ZnYPd2 (space group P4/mmm); r²SCAN+rVV10; DOS within ~0.2 eV of E_F: 0.392 states/eV per atom; average v_F: 6.377 10⁵ m/s
Ca4Pd4ZnHg (space group C2/m); SOGGA; DOS within ~0.2 eV of E_F: 0.415 states/eV per atom
Cu-Cd compound CuCd (space group #62); r²SCAN (remark: doubtful); DOS within ~0.2 eV of E_F: 0.269 states/eV per atom
magnesium rhodium boride (MgRh2B2) (space group #139); TM; DOS within ~0.2 eV of E_F: 0.141 states/eV per atom